Simulation summary

molybdenum (Im-3m), freestanding 1.12 nm (110) film, slab of 5 atomic layers, ordered N adlayer (7.1 atoms/nm²) on the top surface, 300 K, transport along [001]
functional: RPBE on rescaled r2SCAN geometries
remark: not checked against measurements
ballistic conductance per unit width G/W: 11.9 G₀/nm
specific ballistic conductance G_b/A: 0.819 ×10¹⁵ S/m²
ballistic G/A as a fraction of the bulk value: 0.657
σ/σ_bulk (same constant τ): 0.461
fraction of the adsorbate-free film's ballistic conductance along the same lattice direction: 0.600

cobalt disilicide (Fm-3m), freestanding 0.61 nm (111) film, 6 atomic planes, both sides ending in Si 0.77 Å above the adjacent Co plane as cut, ordered O overlayer adsorbed on the upper side at 8.2 atoms nm⁻², current in the [10-1] direction at 300 K
functional: PBEsol on rescaled r2SCAN geometries
remark: not checked against measurements
ballistic conductance per width G/W at -0.2 eV relative to the Fermi level: 4.55 G₀/nm
ballistic conductance per width G/W at -0.1 eV relative to the Fermi level: 6.12 G₀/nm
ballistic conductance per width G/W at +0.1 eV relative to the Fermi level: 5.32 G₀/nm
ballistic conductance per width G/W at +0.2 eV relative to the Fermi level: 4.71 G₀/nm

Ag (Fm-3m), free-standing 3.08 nm thick (111) film, 13 atomic layers, 300 K, current along [10-1]
functional: PBEsol on rescaled r2SCAN geometries
remark: not checked against measurements
ballistic conductance per width G/W at -0.2 eV relative to the Fermi level: 35.0 G₀/nm
ballistic conductance per width G/W at -0.1 eV relative to the Fermi level: 35.5 G₀/nm
ballistic conductance per width G/W at +0.1 eV relative to the Fermi level: 36.2 G₀/nm
ballistic conductance per width G/W at +0.2 eV relative to the Fermi level: 36.5 G₀/nm

Ir (Fm-3m), free-standing 1.11 nm thick (111) film, 5 atomic layers, with 7.8 N atoms/nm² adsorbed in an ordered layer on the top face, 300 K, current along [1-21]
functional: PBEsol on rescaled r2SCAN geometries
remark: not checked against measurements
ballistic conductance per unit width G/W: 21.4 G₀/nm
specific ballistic conductance G_b/A: 1.50 ×10¹⁵ S/m²
ballistic G/A as a fraction of the bulk value: 0.739
σ/σ_bulk (same constant τ): 0.501
fraction of the adsorbate-free film's ballistic conductance along the same lattice direction: 0.838

scandium trialuminide (Pm-3m), freestanding 4.95 nm (111) film, 21-atomic-layer film with current flowing along [1-21] at 300 K
functional: r2SCAN meta-GGA
remark: not checked against measurements
ballistic conductance per width G/W at -0.2 eV relative to the Fermi level: 27.3 G₀/nm
ballistic conductance per width G/W at -0.1 eV relative to the Fermi level: 25.8 G₀/nm
ballistic conductance per width G/W at +0.1 eV relative to the Fermi level: 24.5 G₀/nm
ballistic conductance per width G/W at +0.2 eV relative to the Fermi level: 23.2 G₀/nm

tantalum (Im-3m), freestanding 0.94 nm (110) film, 4-atomic-layer film with current flowing along [001] at 300 K
functional: r2SCAN meta-GGA
remark: not checked against measurements
ballistic conductance per width G/W at -0.2 eV relative to the Fermi level: 22.1 G₀/nm
ballistic conductance per width G/W at -0.1 eV relative to the Fermi level: 19.1 G₀/nm
ballistic conductance per width G/W at +0.1 eV relative to the Fermi level: 18.3 G₀/nm
ballistic conductance per width G/W at +0.2 eV relative to the Fermi level: 17.6 G₀/nm

vanadium disilicide (P6_222), freestanding 0.21 nm (0001) film, 1 monolayer, 300 K, transport along [10-10]
functional: PBEsol on rescaled r2SCAN geometries
remark: not checked against measurements
ballistic conductance per width G/W at -0.2 eV relative to the Fermi level: 4.62 G₀/nm
ballistic conductance per width G/W at -0.1 eV relative to the Fermi level: 4.27 G₀/nm
ballistic conductance per width G/W at +0.1 eV relative to the Fermi level: 3.12 G₀/nm
ballistic conductance per width G/W at +0.2 eV relative to the Fermi level: 3.38 G₀/nm

molybdenum disilicide (I4/mmm), freestanding 0.68 nm (110) film, slab of 3 atomic layers, ordered N adlayer (5.6 atoms/nm²) on the top surface, 300 K, transport along [1-1-1]
functional: RPBE on rescaled r2SCAN geometries
remark: not checked against measurements
ballistic conductance per unit width G/W: 3.91 G₀/nm
specific ballistic conductance G_b/A: 0.443 ×10¹⁵ S/m²
ballistic G/A as a fraction of the bulk value: 3.05
σ/σ_bulk (same constant τ): 1.90
fraction of the adsorbate-free film's ballistic conductance along the same lattice direction: 0.731